Simulation summary

We ran dielectric-dependent range-separated hybrid r2SCAN on W adatom on a freestanding h-BN monolayer and found that its most stable charge state for EF at midgap is 0.00 e, its q_max (stable charge states) is 1 e and its lowest thermodynamically stable charge state is -1 e.

We ran rev-vdW-DF2 on Janus 2H WSSe monolayer (no substrate) with substitutional W_S and found that its most stable charge state for EF at midgap is 0.00 e.

We ran HSE06 hybrid DFT on selenium atom replacing gallium in a free-standing GaSe monolayer and found that its most stable charge state for EF at midgap is -1 e, its q_max (stable charge states) is 1 e and its lowest thermodynamically stable charge state is -1 e.

When a vacancy on the Ge site of free-standing puckered single-layer GeS is calculated with HSE06 hybrid DFT, the most stable charge state for EF at midgap is 0.00 e, the q_max (stable charge states) is 0.00 e and the lowest thermodynamically stable charge state is -2 e.

When interstitial nitrogen within the layer of free-standing single-layer 1T-SnSe2 is calculated with rev-vdW-DF2, the most stable charge state for EF at midgap is 0.00 e.

When an adatom of Ag on free-standing monolayer 1T-SnS2 is calculated with r2SCAN+rVV10, the most stable charge state for EF at midgap is 1 e.

We ran r2SCAN+rVV10 on substitutional defect Sb_S in an unsupported 2H-WS2 sheet one monolayer thick and found that its most stable charge state for EF at midgap is -1 e.

We ran HSE06 hybrid DFT on Zr adatom on free-standing monolayer 2H-MoS2 (remark: a further charge may be stable) and found that its most stable charge state for EF at midgap is 1 e, its q_max (stable charge states) is 2 e and its lowest thermodynamically stable charge state is 0.00 e.

When Ti-doped 2H-MoSe2 monolayer (free-standing) with Ti replacing Mo and a neighbouring adsorbed H atom is calculated with r2SCAN+rVV10, the most stable charge state for EF at midgap is -1 e.

When the V_W–H_ad complex (V = vanadium) in free-standing ML 2H-WSe2 is calculated with dielectric-dependent range-separated hybrid r2SCAN, the most stable charge state for EF at midgap is 0.00 e, the q_max (stable charge states) is 0.00 e and the lowest thermodynamically stable charge state is -1 e.

We ran r2SCAN+rVV10 on substitutional defect Te_Mo in an unsupported 2H-MoTe2 sheet one monolayer thick and found that its most stable charge state for EF at midgap is 0.00 e.

We ran r2SCAN+rVV10 on O on S's site in free-standing monolayer MoSSe (Janus 2H) and found that its most stable charge state for EF at midgap is 0.00 e.

We ran r2SCAN+rVV10 on a vacancy of Se beside a vacancy of Se across the layer in free-standing monolayer GeSe (puckered) and found that its most stable charge state for EF at midgap is 0.00 e.

We ran HSE06 hybrid DFT on hydrogen ad-atom on a free-standing SnO sheet one layer thick and found that its most stable charge state for EF at midgap is 1 e, its q_max (stable charge states) is 1 e and its lowest thermodynamically stable charge state is -1 e.

When B on S's site in free-standing monolayer 1T-HfS2 is calculated with HSE06 hybrid DFT (remark: a further charge may be stable), the most stable charge state for EF at midgap is 1 e, the q_max (stable charge states) is 2 e and the lowest thermodynamically stable charge state is 0.00 e.

When single Hf adatom on a freestanding 1T-PtSe2 monolayer is calculated with r2SCAN+rVV10, the most stable charge state for EF at midgap is 0.00 e.